Relaxed structures from a DFT study of these cases:
- interstitial C in Al3Ni (Pnma)
- interstitial C next to a vacancy of Al in Al3Ni (Pnma)
- off-center C on Al's site in Al3Ni (Pnma)
- interstitial C next to a vacancy of Ni in Al3Ni (Pnma)

They can include metastable forms and reference structures, such as a clean host or a free molecule. Learned potentials proposed many of the starting structures, and made any amorphous part.

A periodic cell (Al143CNi48), relaxed in r2SCAN:
192
Lattice="0 -14.6165 0 -13.161 -7.3082 0 0 -7.3082 -14.3095" pbc="T T T"
Ni -10.652 -27.523 -14.052
Ni -4.135 -20.094 -14.053
Ni -10.743 -20.121 -14.038
C -0.224 -18.466 -13.951
Ni -4.155 -12.773 -14.038
Al -6.679 -23.744 -13.901
Al -6.645 -16.443 -13.897
Al -0.073 -9.131 -13.911
Al -8.811 -26.014 -13.691
Al -8.78 -21.533 -13.669
Al -2.162 -21.514 -13.704
Al -8.751 -18.706 -13.675
Al -0.223 -16.452 -13.68
Al -8.694 -14.248 -13.664
Al -2.194 -14.18 -13.668
Al -2.178 -11.361 -13.664
Al -2.275 -18.597 -13.588
Al -5.444 -21.505 -12.561
Al -12.042 -18.671 -12.561
Al -5.454 -18.689 -12.566
Al -12.017 -14.182 -12.551
Al -5.467 -14.2 -12.563
Al -5.466 -11.371 -12.562
Al -12.044 -21.453 -12.503
Al -9.996 -23.785 -12.308
Ni -0.825 -20.021 -12.321
Al -9.93 -16.452 -12.322
Al -3.327 -16.413 -12.297
Al -3.347 -9.103 -12.334
Ni -7.438 -20.11 -12.2
Ni -7.443 -12.781 -12.195
Ni -0.868 -12.764 -12.179
Ni -5.726 -23.745 -11.666
Ni -12.31 -16.433 -11.663
Ni -5.719 -16.447 -11.651
Al -9.855 -12.775 -11.588
Ni -12.307 -23.593 -11.538
Al -9.79 -20.064 -11.5
Al -3.191 -20.106 -11.529
Al -3.24 -12.782 -11.518
Al -7.715 -22.348 -11.292
Al -7.7 -17.863 -11.283
Al -0.966 -17.843 -11.253
Al -7.699 -15.023 -11.269
Al -1.165 -14.991 -11.266
Al -7.718 -10.543 -11.303
Al -1.132 -10.528 -11.287
Al -1.113 -7.673 -11.312
Al -11.081 -25.207 -10.294
Al -4.4 -17.851 -10.182
Al -10.992 -17.839 -10.168
Al -10.995 -15.04 -10.177
Al -4.417 -15.02 -10.177
Al -4.412 -10.537 -10.188
Al -4.411 -7.714 -10.183
Al -10.956 -22.3 -10.127
Al -13.1 -12.78 -9.998
Al -13.097 -20.071 -9.923
Al -6.51 -20.103 -9.948
Al -6.531 -12.776 -9.939
Ni -9.02 -23.755 -9.811
Ni -9.008 -16.437 -9.803
Ni -2.431 -16.429 -9.791
Ni -2.43 -9.117 -9.821
Ni -10.714 -20.069 -9.251
Ni -4.13 -20.088 -9.286
Ni -10.74 -12.786 -9.32
Ni -4.153 -12.775 -9.271
Al -6.637 -16.444 -9.138
Al -0.052 -16.386 -9.119
Al -6.644 -9.132 -9.147
Al -0.068 -9.13 -9.138
Al -8.727 -21.508 -8.894
Al -8.73 -18.673 -8.892
Al -2.146 -18.667 -8.916
Al -8.76 -14.191 -8.902
Al -2.188 -14.186 -8.883
Al -8.791 -11.372 -8.916
Al -2.172 -11.358 -8.894
Al -2.151 -6.887 -8.903
Al -12.023 -21.482 -7.763
Al -5.446 -21.505 -7.799
Al -12.035 -18.67 -7.78
Al -5.454 -18.681 -7.802
Al -12.034 -14.193 -7.808
Al -5.464 -14.197 -7.797
Al -12.022 -11.359 -7.821
Al -5.457 -11.367 -7.797
Al -9.941 -23.755 -7.568
Al -9.929 -16.447 -7.552
Al -3.357 -16.447 -7.554
Al -3.342 -9.128 -7.565
Ni -7.427 -20.098 -7.418
Ni -7.446 -12.783 -7.429
Ni -0.854 -12.783 -7.422
Ni -0.842 -5.468 -7.437
Ni -12.302 -23.743 -6.875
Ni -12.305 -16.438 -6.886
Ni -5.73 -16.441 -6.887
Ni -5.718 -9.131 -6.893
Al -9.816 -12.785 -6.752
Al -3.218 -5.468 -6.762
Al -9.796 -20.081 -6.74
Al -3.23 -12.779 -6.748
Al -7.702 -17.857 -6.507
Al -1.115 -17.857 -6.521
Al -7.713 -15.027 -6.516
Al -1.126 -15.033 -6.522
Al -7.711 -10.549 -6.529
Al -1.125 -10.545 -6.508
Al -7.703 -7.724 -6.515
Al -1.118 -7.711 -6.509
Al -10.977 -22.344 -5.406
Al -10.994 -17.853 -5.393
Al -4.418 -17.86 -5.412
Al -10.993 -15.03 -5.413
Al -4.419 -15.027 -5.415
Al -10.99 -10.562 -5.416
Al -4.397 -10.544 -5.413
Al -4.394 -7.722 -5.418
Al -13.095 -20.101 -5.169
Al -6.517 -20.101 -5.171
Al -13.092 -12.796 -5.177
Al -6.522 -12.798 -5.178
Ni -2.438 -16.451 -5.043
Ni -9.016 -16.446 -5.031
Ni -9.01 -9.146 -5.041
Ni -2.421 -9.135 -5.012
Ni -10.716 -20.105 -4.488
Ni -10.723 -12.802 -4.493
Ni -4.141 -12.785 -4.497
Ni -4.139 -5.485 -4.507
Al -0.062 -16.456 -4.377
Al -6.644 -16.439 -4.367
Al -6.635 -9.14 -4.384
Al -0.049 -9.137 -4.363
Al -2.175 -14.214 -4.152
Al -8.743 -21.525 -4.12
Al -8.746 -18.685 -4.12
Al -8.754 -14.223 -4.116
Al -8.743 -11.387 -4.131
Al -2.144 -11.366 -4.107
Al -2.153 -6.901 -4.109
Al -2.159 -4.08 -4.136
Al -12.022 -21.528 -3.02
Al -12.026 -18.696 -3.013
Al -5.462 -18.684 -3.03
Al -12.033 -14.222 -3.017
Al -5.468 -14.209 -3.028
Al -12.041 -11.393 -3.027
Al -5.463 -11.382 -3.04
Al -5.457 -6.898 -3.044
Al -3.37 -16.463 -2.798
Al -9.928 -9.16 -2.792
Al -3.328 -9.13 -2.759
Al -9.941 -16.494 -2.735
Ni -0.851 -12.827 -2.694
Ni -7.433 -5.488 -2.657
Ni -7.439 -12.801 -2.65
Ni -0.856 -5.498 -2.637
Ni -12.283 -16.472 -2.118
Ni -5.741 -16.445 -2.108
Ni -12.31 -9.152 -2.124
Ni -5.722 -9.143 -2.135
Al -9.805 -20.104 -1.968
Al -9.809 -12.805 -1.975
Al -3.217 -12.787 -1.995
Al -3.235 -5.473 -1.985
Al -1.138 -15.055 -1.782
Al -7.709 -17.864 -1.729
Al -7.727 -15.05 -1.735
Al -7.691 -10.566 -1.74
Al -1.079 -7.755 -1.701
Al -7.692 -7.736 -1.744
Al -1.127 -3.257 -1.745
Al -1.035 -10.612 -1.62
Al -4.445 -10.554 -0.658
Al -11.077 -15.09 -0.576
Al -4.42 -15.032 -0.643
Al -11.001 -10.57 -0.643
Al -10.964 -7.777 -0.642
Al -4.472 -7.686 -0.649
Al -4.429 -3.239 -0.639
Al -12.992 -20.234 -0.461
Al -11.314 -17.963 -0.358
Al -13.114 -12.791 -0.383
Al -6.524 -12.821 -0.398
Al -6.525 -5.486 -0.401
Ni -9.083 -16.474 -0.256
Ni -9.006 -9.17 -0.269
Ni -2.52 -9.082 -0.301
Ni -2.442 -1.83 -0.287

A periodic cell (Al143CNi48), relaxed in r2SCAN:
192
Lattice="0 -14.6165 0 -13.161 -7.3082 0 0 -7.3082 -14.3095" pbc="T T T"
Ni -4.141 -20.105 -14.051
Ni -10.817 -27.368 -13.985
Ni -10.744 -20.119 -14.035
Ni -4.152 -12.796 -14.044
Al -6.653 -23.752 -13.902
Al -6.641 -16.453 -13.906
Al -0.07 -9.116 -13.909
C -12.515 -26.143 -13.653
Al -8.765 -25.996 -13.659
Al -8.767 -21.518 -13.665
Al -2.147 -21.513 -13.687
Al -8.76 -18.688 -13.671
Al -2.232 -18.678 -13.654
Al -0.042 -16.825 -13.713
Al -8.798 -14.19 -13.656
Al -2.169 -14.21 -13.667
Al -2.179 -11.372 -13.66
Al -5.442 -21.504 -12.564
Al -12.042 -18.682 -12.555
Al -5.439 -18.684 -12.565
Al -5.454 -14.21 -12.566
Al -5.45 -11.374 -12.563
Al -12.051 -21.494 -12.53
Al -11.993 -14.228 -12.536
Ni -0.698 -19.979 -12.353
Al -9.977 -23.767 -12.298
Al -9.942 -16.446 -12.319
Al -3.337 -16.438 -12.303
Al -3.327 -9.1 -12.329
Ni -7.431 -20.099 -12.199
Ni -7.436 -12.786 -12.2
Ni -0.862 -12.785 -12.187
Ni -5.707 -23.739 -11.664
Ni -5.728 -16.445 -11.655
Ni -12.313 -16.453 -11.643
Ni -12.304 -23.613 -11.533
Al -9.796 -20.078 -11.506
Al -3.142 -20.091 -11.528
Al -9.829 -12.763 -11.537
Al -3.232 -12.796 -11.52
Al -7.707 -22.344 -11.292
Al -7.704 -17.856 -11.288
Al -7.709 -15.021 -11.286
Al -1.156 -15.012 -11.277
Al -7.69 -10.539 -11.278
Al -1.13 -10.543 -11.285
Al -1.098 -7.661 -11.302
Al -0.986 -17.85 -11.249
Al -11.052 -25.189 -10.267
Al -4.397 -17.851 -10.184
Al -10.985 -17.849 -10.166
Al -10.992 -15.042 -10.165
Al -4.417 -15.026 -10.177
Al -4.407 -10.54 -10.189
Al -4.4 -7.71 -10.183
Al -10.952 -22.303 -10.128
Al -6.5 -20.097 -9.951
Al -13.101 -12.78 -9.974
Al -13.093 -20.086 -9.927
Al -6.528 -12.782 -9.942
Ni -9.003 -23.747 -9.796
Ni -9.008 -16.436 -9.804
Ni -2.431 -16.438 -9.805
Ni -2.424 -9.119 -9.827
Ni -4.118 -20.088 -9.295
Ni -10.74 -12.779 -9.309
Ni -4.152 -12.779 -9.271
Ni -10.708 -20.074 -9.249
Al -6.638 -16.444 -9.143
Al -0.05 -16.392 -9.123
Al -6.631 -9.119 -9.143
Al -0.063 -9.133 -9.139
Al -8.72 -21.504 -8.893
Al -8.725 -18.671 -8.893
Al -2.144 -18.669 -8.908
Al -8.755 -14.191 -8.902
Al -2.18 -14.193 -8.896
Al -8.779 -11.367 -8.905
Al -2.17 -11.363 -8.9
Al -2.144 -6.888 -8.902
Al -12.023 -21.483 -7.761
Al -5.442 -21.501 -7.802
Al -12.033 -18.675 -7.781
Al -5.449 -18.682 -7.807
Al -12.033 -14.194 -7.801
Al -5.465 -14.199 -7.8
Al -12.021 -11.361 -7.805
Al -5.463 -11.367 -7.804
Al -9.937 -23.75 -7.563
Al -9.926 -16.443 -7.552
Al -3.355 -16.448 -7.56
Al -3.341 -9.127 -7.57
Ni -7.42 -20.094 -7.421
Ni -7.446 -12.781 -7.428
Ni -0.856 -12.785 -7.427
Ni -0.842 -5.471 -7.426
Ni -12.302 -23.742 -6.873
Ni -12.304 -16.44 -6.886
Ni -5.728 -16.444 -6.892
Ni -5.716 -9.127 -6.895
Al -3.236 -12.786 -6.761
Al -3.218 -5.471 -6.755
Al -9.791 -20.084 -6.749
Al -9.812 -12.786 -6.746
Al -7.698 -17.859 -6.505
Al -1.115 -17.86 -6.515
Al -7.707 -15.026 -6.513
Al -1.129 -15.035 -6.527
Al -7.708 -10.543 -6.519
Al -1.127 -10.541 -6.525
Al -7.697 -7.719 -6.508
Al -1.118 -7.711 -6.508
Al -10.978 -22.341 -5.403
Al -10.99 -17.851 -5.401
Al -4.419 -17.865 -5.413
Al -10.993 -15.027 -5.413
Al -4.429 -15.033 -5.42
Al -10.991 -10.558 -5.409
Al -4.422 -10.543 -5.419
Al -4.407 -7.715 -5.414
Al -13.103 -20.099 -5.178
Al -6.52 -20.099 -5.167
Al -13.096 -12.795 -5.168
Al -6.531 -12.788 -5.177
Ni -2.44 -16.452 -5.045
Ni -9.014 -16.441 -5.036
Ni -9.013 -9.137 -5.031
Ni -2.434 -9.133 -5.038
Ni -10.722 -20.1 -4.511
Ni -10.723 -12.796 -4.489
Ni -4.16 -12.79 -4.514
Ni -4.145 -5.487 -4.5
Al -0.067 -16.457 -4.374
Al -6.645 -16.445 -4.365
Al -6.64 -9.133 -4.37
Al -0.055 -9.137 -4.372
Al -2.193 -14.211 -4.163
Al -2.181 -11.377 -4.161
Al -8.748 -21.511 -4.117
Al -8.751 -18.681 -4.116
Al -8.748 -14.213 -4.117
Al -8.748 -11.379 -4.122
Al -2.158 -6.914 -4.099
Al -2.163 -4.084 -4.133
Al -12.031 -21.517 -3.023
Al -12.028 -18.692 -3.031
Al -5.469 -18.691 -3.024
Al -12.038 -14.225 -3.02
Al -5.47 -14.207 -3.032
Al -12.043 -11.393 -3.022
Al -5.467 -11.372 -3.037
Al -5.465 -6.896 -3.022
Al -3.379 -16.474 -2.806
Al -9.931 -16.449 -2.762
Al -9.939 -9.139 -2.78
Al -3.345 -9.138 -2.783
Ni -0.874 -12.807 -2.724
Ni -7.44 -12.791 -2.643
Ni -7.451 -5.483 -2.635
Ni -0.855 -5.502 -2.643
Ni -12.29 -16.475 -2.124
Ni -5.736 -16.448 -2.111
Ni -12.317 -9.155 -2.126
Ni -5.73 -9.131 -2.117
Al -9.828 -20.089 -1.95
Al -9.814 -12.81 -1.971
Al -3.235 -12.778 -2.005
Al -3.228 -5.488 -1.981
Al -1.167 -15.08 -1.817
Al -1.116 -10.566 -1.776
Al -7.714 -17.856 -1.729
Al -7.712 -15.037 -1.728
Al -7.709 -10.548 -1.738
Al -1.065 -7.754 -1.665
Al -7.712 -7.719 -1.727
Al -1.13 -3.267 -1.738
Al -4.411 -15.031 -0.652
Al -4.426 -10.551 -0.655
Al -11.057 -15.08 -0.59
Al -11.007 -10.558 -0.638
Al -11.01 -7.726 -0.642
Al -4.398 -7.738 -0.638
Al -4.42 -3.245 -0.64
Al -13.131 -20.283 -0.541
Al -11.057 -17.882 -0.55
Al -13.116 -12.783 -0.385
Al -6.526 -12.793 -0.394
Al -6.54 -5.48 -0.384
Ni -9.026 -9.132 -0.261
Ni -2.438 -1.831 -0.282
Ni -9.046 -16.457 -0.241
Ni -2.399 -9.176 -0.245

A periodic cell (Al143CNi48), relaxed in r2SCAN:
192
Lattice="0 -14.6165 0 -13.161 -7.3082 0 0 -7.3082 -14.3095" pbc="T T T"
Ni -10.718 -27.411 -14.067
Ni -10.726 -20.108 -14.053
Ni -4.166 -20.104 -14.048
Ni -4.133 -12.793 -14.039
Al -6.618 -23.763 -13.913
Al -6.648 -16.442 -13.899
Al -0.052 -9.14 -13.9
Al -8.756 -26.005 -13.7
Al -8.736 -21.512 -13.689
Al -2.166 -21.506 -13.678
Al -8.752 -18.683 -13.662
Al -8.752 -14.204 -13.661
Al -2.166 -14.216 -13.67
Al -2.149 -11.379 -13.667
Al -2.24 -18.705 -13.642
Al -0.375 -16.744 -13.643
C -11.654 -23.545 -13.403
Al -11.992 -21.546 -12.583
Al -5.464 -21.514 -12.569
Al -12.023 -18.678 -12.566
Al -5.465 -18.687 -12.564
Al -5.451 -14.206 -12.559
Al -12.05 -14.139 -12.566
Al -5.441 -11.382 -12.571
Al -9.911 -23.833 -12.314
Al -9.934 -16.439 -12.33
Al -3.323 -16.447 -12.299
Al -3.344 -9.145 -12.325
Ni -7.448 -20.103 -12.189
Ni -0.905 -20.114 -12.204
Ni -7.431 -12.79 -12.198
Ni -0.824 -12.818 -12.213
Ni -12.302 -16.431 -11.661
Ni -5.721 -16.446 -11.656
Ni -5.725 -9.139 -11.663
Al -9.87 -12.709 -11.596
Ni -12.304 -23.699 -11.537
Al -9.818 -20.121 -11.521
Al -3.246 -20.118 -11.508
Al -3.214 -12.791 -11.521
Al -7.709 -22.342 -11.294
Al -7.705 -17.857 -11.281
Al -7.707 -15.024 -11.286
Al -7.677 -10.57 -11.285
Al -1.113 -10.557 -11.287
Al -1.122 -7.723 -11.298
Al -1.038 -17.911 -11.232
Al -1.143 -15.005 -11.238
Al -11.06 -25.216 -10.198
Al -10.991 -17.853 -10.184
Al -4.416 -17.861 -10.18
Al -10.991 -15.026 -10.196
Al -4.409 -15.032 -10.178
Al -4.419 -10.556 -10.182
Al -4.424 -7.723 -10.181
Al -10.992 -22.296 -10.127
Al -13.1 -12.809 -9.957
Al -13.097 -20.084 -9.929
Al -6.521 -20.1 -9.943
Al -6.522 -12.796 -9.944
Ni -9.036 -23.756 -9.84
Ni -2.438 -16.453 -9.795
Ni -9.014 -16.441 -9.809
Ni -2.439 -9.138 -9.816
Ni -4.153 -20.098 -9.263
Ni -10.729 -12.796 -9.298
Ni -4.146 -12.791 -9.271
Ni -10.719 -20.072 -9.249
Al -6.642 -16.441 -9.139
Al -0.071 -16.423 -9.119
Al -6.654 -9.132 -9.145
Al -0.062 -9.131 -9.143
Al -8.74 -21.508 -8.901
Al -8.742 -18.673 -8.888
Al -2.173 -18.685 -8.894
Al -8.757 -14.206 -8.898
Al -2.173 -14.202 -8.88
Al -8.768 -11.379 -8.916
Al -2.167 -11.374 -8.902
Al -2.17 -6.896 -8.911
Al -12.036 -21.489 -7.769
Al -5.467 -21.514 -7.799
Al -12.034 -18.67 -7.784
Al -5.465 -18.683 -7.795
Al -12.027 -14.207 -7.8
Al -5.462 -14.204 -7.796
Al -12.031 -11.388 -7.785
Al -5.467 -11.376 -7.803
Al -9.943 -23.755 -7.576
Al -3.35 -16.443 -7.551
Al -3.359 -9.137 -7.568
Al -9.932 -16.45 -7.547
Ni -7.44 -20.099 -7.416
Ni -7.445 -12.789 -7.429
Ni -0.856 -12.782 -7.414
Ni -0.852 -5.481 -7.435
Ni -12.303 -23.75 -6.892
Ni -12.306 -16.44 -6.889
Ni -5.726 -16.443 -6.886
Ni -5.735 -9.138 -6.895
Al -3.233 -12.785 -6.755
Al -3.229 -5.485 -6.761
Al -9.809 -20.09 -6.738
Al -9.811 -12.79 -6.747
Al -7.704 -17.856 -6.508
Al -1.12 -17.856 -6.515
Al -7.709 -15.032 -6.513
Al -1.118 -15.024 -6.504
Al -7.72 -10.551 -6.527
Al -1.13 -10.546 -6.525
Al -7.717 -7.725 -6.52
Al -1.129 -7.716 -6.526
Al -10.998 -22.333 -5.403
Al -4.407 -17.857 -5.417
Al -11.004 -17.843 -5.374
Al -10.995 -15.044 -5.393
Al -4.408 -15.029 -5.415
Al -10.997 -10.555 -5.412
Al -4.422 -10.551 -5.419
Al -4.415 -7.722 -5.422
Al -13.095 -20.079 -5.159
Al -6.514 -20.108 -5.173
Al -13.1 -12.791 -5.181
Al -6.525 -12.791 -5.177
Ni -2.452 -9.138 -5.05
Ni -9.008 -16.448 -5.023
Ni -2.429 -16.44 -5.036
Ni -9.022 -9.136 -5.041
Ni -10.725 -20.089 -4.479
Ni -10.725 -12.8 -4.487
Ni -4.147 -12.789 -4.509
Ni -4.139 -5.484 -4.512
Al -6.632 -16.442 -4.368
Al -0.062 -16.444 -4.363
Al -6.645 -9.138 -4.38
Al -0.09 -9.136 -4.418
Al -8.749 -21.517 -4.128
Al -8.739 -18.694 -4.126
Al -8.752 -14.214 -4.121
Al -2.162 -14.197 -4.122
Al -8.747 -11.373 -4.135
Al -2.169 -11.376 -4.13
Al -2.16 -6.906 -4.121
Al -2.166 -4.066 -4.129
Al -12.037 -21.499 -3.004
Al -12.027 -18.703 -2.97
Al -5.435 -18.687 -3.033
Al -12.059 -14.193 -3.033
Al -5.447 -14.203 -3.029
Al -12.044 -11.371 -3.029
Al -5.461 -11.376 -3.039
Al -5.445 -6.907 -3.039
Al -3.342 -16.438 -2.788
Al -9.933 -9.13 -2.783
Al -3.351 -9.127 -2.786
Al -9.911 -16.512 -2.731
Ni -7.434 -12.79 -2.662
Ni -7.411 -5.496 -2.667
Ni -0.863 -5.478 -2.661
Ni -0.859 -12.782 -2.632
Ni -12.27 -16.446 -2.276
Ni -5.719 -16.447 -2.109
Ni -12.307 -9.126 -2.113
Ni -5.728 -9.14 -2.128
Al -9.77 -20.113 -1.959
Al -9.798 -12.764 -1.983
Al -3.231 -12.789 -1.983
Al -3.222 -5.493 -1.983
Al -7.669 -17.883 -1.757
Al -7.689 -15.027 -1.76
Al -1.093 -10.524 -1.756
Al -1.109 -15.009 -1.732
Al -7.703 -10.552 -1.741
Al -7.697 -7.725 -1.739
Al -1.069 -7.748 -1.718
Al -1.122 -3.24 -1.746
Al -4.444 -10.557 -0.65
Al -11.037 -15.053 -0.642
Al -4.403 -15.032 -0.643
Al -10.992 -10.546 -0.644
Al -10.992 -7.726 -0.625
Al -4.438 -7.712 -0.643
Al -4.388 -3.249 -0.648
Al -11.152 -17.8 -0.418
Al -13.095 -12.772 -0.408
Al -6.529 -12.791 -0.407
Al -6.512 -5.497 -0.401
Al -13.075 -19.95 -0.314
Ni -8.954 -16.455 -0.312
Ni -9.01 -9.139 -0.264
Ni -2.48 -9.132 -0.297
Ni -2.418 -1.822 -0.268

A periodic cell (Al143CNi48), relaxed in r2SCAN:
192
Lattice="0 -14.6165 0 -13.161 -7.3082 0 0 -7.3082 -14.3095" pbc="T T T"
Ni -10.713 -20.085 -14.052
Ni -4.155 -20.096 -14.042
Ni -4.14 -12.79 -14.046
Ni -10.764 -27.327 -13.919
Al -6.625 -23.743 -13.913
Al -6.657 -16.442 -13.893
Al -0.201 -16.345 -13.911
Al -0.056 -9.127 -13.9
Al -8.721 -21.49 -13.699
Al -2.186 -21.525 -13.67
Al -8.742 -18.665 -13.668
Al -2.188 -18.675 -13.66
Al -2.194 -14.208 -13.665
Al -2.155 -11.384 -13.671
Al -8.734 -25.932 -13.62
Al -8.76 -14.177 -13.639
Al -12 -21.482 -12.558
Al -5.455 -21.511 -12.576
Al -12.041 -18.681 -12.577
Al -5.465 -18.684 -12.561
Al -5.457 -14.203 -12.557
Al -5.435 -11.374 -12.579
C -10.643 -25.626 -12.532
Al -12.084 -14.188 -12.535
Al -9.84 -23.738 -12.367
Al -3.332 -16.463 -12.313
Al -9.94 -16.439 -12.323
Al -3.34 -9.158 -12.328
Ni -7.439 -20.105 -12.19
Ni -0.917 -20.137 -12.205
Ni -7.434 -12.771 -12.176
Ni -0.851 -12.811 -12.195
Ni -12.25 -23.768 -11.812
Ni -5.695 -9.13 -11.662
Ni -12.311 -16.454 -11.649
Ni -5.724 -16.449 -11.65
Al -9.853 -12.747 -11.557
Al -9.8 -20.089 -11.524
Al -3.247 -20.099 -11.523
Al -3.226 -12.784 -11.516
Al -7.678 -22.346 -11.28
Al -7.709 -17.863 -11.276
Al -0.981 -17.891 -11.346
Al -1.072 -15.063 -11.301
Al -7.702 -15.032 -11.284
Al -1.123 -10.568 -11.277
Al -1.142 -7.743 -11.289
Al -7.594 -10.566 -11.204
Al -11.045 -25.296 -10.425
Al -10.998 -22.39 -10.206
Al -10.996 -17.869 -10.181
Al -4.411 -17.859 -10.176
Al -11.003 -15.041 -10.181
Al -4.398 -15.036 -10.183
Al -4.423 -10.562 -10.175
Al -4.412 -7.719 -10.181
Al -13.1 -12.816 -9.972
Al -13.092 -20.111 -9.948
Al -6.52 -20.102 -9.935
Al -6.517 -12.819 -9.921
Ni -9.025 -23.778 -9.849
Ni -2.403 -16.459 -9.847
Ni -9.02 -16.445 -9.805
Ni -2.44 -9.15 -9.802
Ni -10.726 -20.114 -9.286
Ni -4.142 -20.095 -9.268
Ni -10.734 -12.812 -9.287
Ni -4.136 -12.802 -9.261
Al -0.045 -16.476 -9.159
Al -6.641 -16.443 -9.141
Al -6.648 -9.106 -9.112
Al -0.063 -9.144 -9.135
Al -8.757 -21.53 -8.902
Al -8.754 -18.692 -8.894
Al -2.14 -18.685 -8.936
Al -8.758 -14.212 -8.897
Al -2.148 -14.221 -8.904
Al -8.807 -11.375 -8.907
Al -2.16 -11.387 -8.893
Al -2.168 -6.903 -8.9
Al -12.029 -21.53 -7.819
Al -5.457 -21.509 -7.79
Al -12.029 -18.697 -7.792
Al -5.463 -18.686 -7.793
Al -12.034 -14.216 -7.795
Al -5.454 -14.208 -7.789
Al -12.016 -11.372 -7.841
Al -5.465 -11.378 -7.796
Al -9.923 -23.747 -7.566
Al -3.334 -16.457 -7.573
Al -3.351 -9.147 -7.554
Al -9.935 -16.459 -7.544
Ni -7.444 -20.101 -7.422
Ni -7.447 -12.789 -7.438
Ni -0.843 -12.802 -7.418
Ni -0.845 -5.483 -7.443
Ni -12.292 -23.761 -6.91
Ni -12.306 -16.454 -6.884
Ni -5.723 -16.445 -6.89
Ni -5.73 -9.137 -6.88
Al -9.819 -12.802 -6.75
Al -3.222 -12.795 -6.761
Al -3.22 -5.466 -6.769
Al -9.814 -20.106 -6.736
Al -7.708 -17.86 -6.505
Al -1.108 -17.863 -6.524
Al -7.709 -15.032 -6.514
Al -1.107 -15.035 -6.509
Al -1.117 -10.557 -6.507
Al -7.721 -10.549 -6.524
Al -7.715 -7.715 -6.5
Al -1.116 -7.726 -6.513
Al -11.001 -22.328 -5.409
Al -11.007 -17.861 -5.388
Al -4.408 -17.854 -5.415
Al -11.004 -15.037 -5.401
Al -4.402 -15.036 -5.415
Al -10.998 -10.556 -5.423
Al -4.409 -10.551 -5.414
Al -4.41 -7.723 -5.415
Al -6.53 -20.096 -5.172
Al -13.093 -12.789 -5.181
Al -6.526 -12.786 -5.181
Al -13.092 -20.077 -5.145
Ni -9.022 -16.444 -5.021
Ni -2.423 -16.445 -5.039
Ni -9.027 -9.13 -5.03
Ni -2.429 -9.136 -5.035
Ni -10.729 -20.083 -4.466
Ni -10.73 -12.794 -4.493
Ni -4.143 -12.79 -4.513
Ni -4.148 -5.481 -4.516
Al -6.641 -16.44 -4.371
Al -0.054 -16.442 -4.359
Al -6.648 -9.138 -4.377
Al -0.062 -9.143 -4.328
Al -8.766 -21.503 -4.095
Al -8.749 -18.68 -4.112
Al -8.755 -14.203 -4.131
Al -2.158 -14.201 -4.126
Al -8.752 -11.367 -4.135
Al -2.166 -11.377 -4.122
Al -2.164 -6.884 -4.148
Al -2.161 -4.065 -4.135
Al -12.027 -21.498 -3.002
Al -5.456 -18.684 -3.034
Al -12.043 -14.214 -3.011
Al -5.445 -14.198 -3.036
Al -12.037 -11.366 -3.027
Al -5.458 -11.372 -3.038
Al -5.469 -6.89 -3.036
Al -12.016 -18.675 -2.932
Al -3.337 -16.441 -2.79
Al -9.94 -9.12 -2.773
Al -3.369 -9.134 -2.794
Al -9.95 -16.503 -2.731
Ni -7.435 -12.776 -2.667
Ni -0.855 -5.475 -2.658
Ni -0.851 -12.786 -2.64
Ni -7.442 -5.475 -2.63
Ni -5.715 -16.442 -2.125
Ni -12.303 -9.121 -2.1
Ni -5.737 -9.129 -2.132
Ni -12.318 -16.452 -2.033
Al -9.804 -12.766 -1.991
Al -3.227 -12.79 -1.98
Al -3.234 -5.482 -1.995
Al -9.799 -20.014 -1.88
Al -7.682 -15.011 -1.777
Al -1.159 -7.714 -1.774
Al -7.692 -17.856 -1.738
Al -1.115 -15.011 -1.728
Al -1.144 -10.554 -1.726
Al -7.708 -10.531 -1.747
Al -7.708 -7.71 -1.724
Al -1.115 -3.239 -1.744
Al -4.408 -15.028 -0.652
Al -4.405 -3.245 -0.653
Al -10.972 -15.016 -0.622
Al -4.445 -10.553 -0.647
Al -10.995 -10.536 -0.637
Al -11.004 -7.68 -0.598
Al -4.449 -7.709 -0.649
Al -13.093 -12.82 -0.407
Al -6.512 -12.763 -0.417
Al -6.516 -5.49 -0.39
Al -13.115 -20.036 -0.324
Al -11.091 -17.77 -0.303
Ni -8.973 -16.394 -0.332
Ni -9.027 -9.11 -0.261
Ni -2.497 -9.125 -0.294
Ni -2.43 -1.836 -0.275
